DFT results

## intermetallic NbCo₂Fe in P4/mmm, no. 123
rVV10 results
remark: not the ground state
bulk modulus K: 191 GPa

## CrAl4 in I4/m, spins ferromagnetic
DFT-PBEsol results
bulk modulus K: 119 GPa

## Mg2Ge2P3As in Amm2, P1 order with 50% unlike pairs
PET-MAD-S 1.6 (machine-learned potential) results
bulk modulus K: 56 GPa

## Sb2AsTe in C2/m
PET-MAD-S 1.6 (machine-learned potential) results
remark: doubtful
bulk modulus K: 60 GPa

## intermetallic Pt₂In₃ in P3̄m1, no. 164
DFT (r2SCAN) results
bulk modulus K: 128 GPa

## intermetallic Sc₃ZrPd₂ in P4/mmm, no. 123
MACE-MPA-0 (machine-learned potential) results
bulk modulus K: 85 GPa

## intermetallic Au₄CuGa in Cmmm, no. 65
DFT (r2SCAN) results
bulk modulus K: 144 GPa

## HfSSe in P6₃mc, no. 186
rev-vdW-DF2 results
bulk modulus K: 36 GPa